compound & symmetry & case & functional & volumetric change [%] \\
\hline
MgZnSSe & P63mc & at 4 GPa & DFT (r2SCAN) & -5.501 \\
ordered Sn0.25Si0.25Ge0.5 & P3m1, no. 156 & external pressure of 3 GPa & DFT (r2SCAN) & -4.050 \\
Lu2CCl2 & R-3m & at 3 GPa & r2SCAN+D3(BJ) & -5.701 \\
In3GaSe3S & R3m, no. 160 & external pressure of 2 GPa & r2SCAN+D3(BJ) & -5.758 \\
InGa2N2As & P3m1, no. 156 & external pressure of 5 GPa & DFT (r2SCAN) & -3.976 \\
magnesium zinc oxide (Mg5ZnO6) & P-6m2, no. 187 & external pressure of 4 GPa & DFT (r2SCAN) & -2.593 \\
3R-WS2 & - & external pressure of 1.5 GPa & rev-vdW-DF2 & -2.995 \\
In2AsN & P4/mmm & at 8 GPa & DFT (r2SCAN) & -6.689 \\
AsP & P-3m1, no. 164 & external pressure of 6 GPa & r2SCAN+D3(BJ) & -17.24 \\
BeZn3O4 & I-42m & at 2.5 GPa & hybrid DFT (HSE06) & -1.486 \\
Cs2Na2Mg4As3P & I4mm, no. 107 & external pressure of 4 GPa & DFT (r2SCAN) & -12.50 \\
Ba2SH2 & P-3m1 & at 3 GPa & DFT (r2SCAN) & -7.044 \\
Zr2N2Te & P6_3/mmc, no. 194 & external pressure of 15 GPa & DFT (r2SCAN) & -8.346 \\
Al2CS & P-4m2, no. 115 & external pressure of 6 GPa & DFT (r2SCAN) & -4.363 \\
MgZnSe2 & P-4m2 & at 4 GPa & DFT (r2SCAN) & -5.848 \\
HfMnAu4 & P4/mmm & at 8 GPa & DFT (r2SCAN) & -4.664 \\
Ga4SnSb2Te & I-42m & at 8 GPa & DFT (r2SCAN) & -11.62 \\
alpha-quartz SiO2 & - & external pressure of 4.5 GPa & DFT (r2SCAN) & -8.828 \\
Ti3Cu2 & I4/mmm & at 8 GPa & DFT (r2SCAN) & -5.238 \\
chalcopyrite AgAlSe2 & I-42d, no. 122 & external pressure of 0.5 GPa & DFT (r2SCAN) & -0.825 \\
ZrOHI & R-3m, no. 166 & external pressure of 8 GPa & r2SCAN+D3(BJ) & -10.03 \\
Pb4SSe2Te & R3m & at 2 GPa & hybrid DFT (HSE06) & -3.635 \\
B2NP & P3m1, no. 156 & external pressure of 8 GPa & hybrid DFT (HSE06) & -3.183 \\
Al4BAs3Sb2 & R3m, no. 160 & external pressure of 1 GPa & DFT (r2SCAN) & -1.419 \\